Calculated properties

Compound	Space group	Method	Polycrystalline shear modulus in the Voigt-Reuss-Hill approximation [GPa]	E_VRH [GPa]	C11 [GPa]	C12 [GPa]	C13 [GPa]	C33 [GPa]
tetragonal Fe9CoPd2	P4/mmm, no. 123	EAM (force field)	71.09	188.6	307.2	84.15	156.4	221.9